Compound & Space group & Theory & Onset of direct absorption at 1 per μm [eV] & Computed onset above band gap [eV] & Onset of direct absorption at 10 per μm [eV] & Direct absorption at 589 nm [per μm] & Efficiency of an ideal solar cell 0.5 μm thick by direct absorption [%] \\
\hline
Li2HfO3 & C2/c & r²SCAN shifted to the HSE06 gap & 6.58 & 0.56 & 6.95 & 0.00 & 0.0 \\
MgCoMn$_3$O$_8$ & C2/m, #12 & r²SCAN+U shifted to the HSE06 gap & 3.09 & 0.51 & 4.26 & 0.00 & 2.8 \\